DFT results

Crystal	System	Method	Remark	Lowest of the three principal elastic dipole components, charge -2, Fermi level pinned to the VBM (positive = lattice dilation) [eV]	Intermediate principal component of the defect elastic dipole in charge state -2, Fermi energy at the valence-band maximum, positive for a defect that expands the host [eV]	Largest principal elastic dipole component, q = -2, Fermi level referenced to and set at the VBM (positive sign for lattice dilation) [eV]
m-hafnium oxide	(H_i–Sc_Hf) defect complex, ground-state structure at each charge state q	r²SCAN	the pair may not be bound; not checked against measurements	-1.4	3.9	14.1